{"compound": "AmOBr", "system": "point defect Y_Am in a sheet, Y doping level: 12.5%", "method": "DFT-PBEsol", "total spin moment per cell [μ_B]": 42, "largest on-site spin moment [μ_B]": 5.310}
{"compound": "ordered In0.6Ga0.4P0.8As0.2", "space_group": "I-4m2, tetragonal", "system": "point defect Si_As, 1-in-5 replacement", "method": "r2SCAN+rVV10", "remark": "doubtful", "total spin moment per cell [μ_B]": 0.500, "largest on-site spin moment [μ_B]": 0.090}
{"compound": "CsSnFBr2", "space_group": "P-1", "system": "neutral Br vacancy (site 1 of 2), 30-atom cell", "method": "r2SCAN+rVV10", "total spin moment per cell [μ_B]": 1, "largest on-site spin moment [μ_B]": 0.088}
{"compound": "4H-ZnS", "space_group": "P63mc", "system": "C substituting for S (site 1 of 2), 1 in 16", "method": "PBEsol+SOC", "remark": "doubtful: the moment doesn't fit the electron count, so bands are partly filled on this k-mesh", "total spin moment per cell [μ_B]": 1.315, "largest on-site spin moment [μ_B]": 0.355, "maximum on-site orbital magnetic moment (absolute value) [μ_B]": 0.001}
{"compound": "chalcopyrite CdSnP2", "space_group": "I-42d, tetragonal", "system": "point defect Sc_Cd, 1-in-8 replacement", "method": "DFT-r2SCAN", "remark": "doubtful", "total spin moment per cell [μ_B]": 0.407, "largest on-site spin moment [μ_B]": 0.126}
{"compound": "MgV2ZrO6", "space_group": "R3, rhombohedral", "system": "neutral point defect F_i, 40 atoms per supercell", "method": "DFT-HSE06", "total spin moment per cell [μ_B]": 15, "largest on-site spin moment [μ_B]": 1.645}
{"compound": "Cs2CaSe2", "space_group": "C2/c, monoclinic", "system": "point defect As_Se, 1-in-12 replacement", "method": "DFT (LDA)", "total spin moment per cell [μ_B]": 1, "largest on-site spin moment [μ_B]": 0.782}
{"compound": "theta-Al2O3", "system": "point defect H_O (site 1 of 3), H doping level: 2.78%", "method": "DFT-r2SCAN", "total spin moment per cell [μ_B]": 1, "largest on-site spin moment [μ_B]": 0.111}
{"compound": "Na3LuCl6", "space_group": "R-3, rhombohedral", "system": "neutral point defect Cl_i, 30 atoms per supercell", "method": "DFT-r2SCAN", "total spin moment per cell [μ_B]": 1, "largest on-site spin moment [μ_B]": 0.383}
{"compound": "elpasolite-type K2LiFeF6", "space_group": "Fm-3m, cubic", "system": "neutral point defect Vac_K, 30 atoms per supercell", "method": "DFT-HSE06", "total spin moment per cell [μ_B]": 14}
{"compound": "CsCdN3O6", "space_group": "R3, rhombohedral", "system": "neutral point defect N_i, 33 atoms per supercell", "method": "optB86b-vdW", "total spin moment per cell [μ_B]": 1, "largest on-site spin moment [μ_B]": 0.224}
{"compound": "wurtzite CdS", "space_group": "P63mc, hexagonal", "system": "point defect Ir_Cd, 1-in-18 replacement", "method": "r2SCAN+D3(BJ)", "total spin moment per cell [μ_B]": 3, "largest on-site spin moment [μ_B]": 1.584}
{"compound": "RbK2SbBr6", "space_group": "R3, rhombohedral", "system": "neutral point defect Vac_Rb, 40 atoms per supercell", "method": "DFT-r2SCAN", "total spin moment per cell [μ_B]": 1, "largest on-site spin moment [μ_B]": 0.060}
{"compound": "α-RbN3", "space_group": "I4/mcm, tetragonal", "system": "point defect Ra_Rb, 1-in-8 replacement", "method": "DFT-HSE06", "remark": "doubtful", "total spin moment per cell [μ_B]": 0.250, "largest on-site spin moment [μ_B]": 0.023}
{"compound": "BaWO4", "space_group": "C2/c", "system": "Ge substituting for W, 1 in 4", "method": "EV93", "total spin moment per cell [μ_B]": 1.998, "largest on-site spin moment [μ_B]": 0.583}
{"compound": "GaB4P4Sb", "space_group": "I-4", "system": "neutral P vacancy, 30-atom cell", "method": "N12", "remark": "doubtful: the moment doesn't fit the electron count, so bands are partly filled on this k-mesh", "total spin moment per cell [μ_B]": 0.677, "largest on-site spin moment [μ_B]": 0.179}
{"compound": "Ca2Nb2O7", "space_group": "C2/m, monoclinic", "system": "point defect Bi_Ca, 1-in-6 replacement", "method": "DFT-r2SCAN", "total spin moment per cell [μ_B]": 1}
{"compound": "K2NiPbN6O12", "space_group": "Fm-3", "system": "neutral K vacancy, 44-atom cell", "method": "vdW-DF-cx", "total spin moment per cell [μ_B]": 3, "largest on-site spin moment [μ_B]": 1.029}
{"compound": "zinc-blende BeSe", "system": "point defect Cr_Be, 1-in-27 replacement", "method": "RS-DDH", "total spin moment per cell [μ_B]": 4, "largest on-site spin moment [μ_B]": 3.561}
{"compound": "BaZrN2", "space_group": "I-42d, tetragonal", "system": "point defect C_N, C doping level: 25%", "method": "PBEsol+SOC", "total spin moment per cell [μ_B]": 0.987, "largest on-site spin moment [μ_B]": 0.303, "maximum on-site orbital magnetic moment (absolute value) [μ_B]": 0.003}
{"compound": "CoPd9Cu2", "space_group": "P4/mmm, tetragonal", "system": "neutral point defect H_i, 48 atoms per supercell", "method": "N12", "remark": "not the ground state; doubtful", "total spin moment per cell [μ_B]": 12.11}
{"compound": "altaite (PbTe)", "system": "point defect Rh_Pb, 1-in-16 replacement", "method": "optB88-vdW", "remark": "doubtful", "total spin moment per cell [μ_B]": 0.457, "largest on-site spin moment [μ_B]": 0.187}
{"compound": "WZ InP", "system": "point defect Ta_In, 1-in-18 replacement", "method": "DFT-PBEsol", "remark": "doubtful", "total spin moment per cell [μ_B]": 0.250, "largest on-site spin moment [μ_B]": 0.102}
{"compound": "Cs2V5O13", "space_group": "I4mm, tetragonal", "system": "neutral point defect Va_O (site 4 of 4), 40 atoms per supercell", "method": "DFT-PBEsol", "remark": "doubtful: the moment doesn't fit the electron count, so bands are partly filled on this k-mesh", "total spin moment per cell [μ_B]": 1.778, "largest on-site spin moment [μ_B]": 0.472}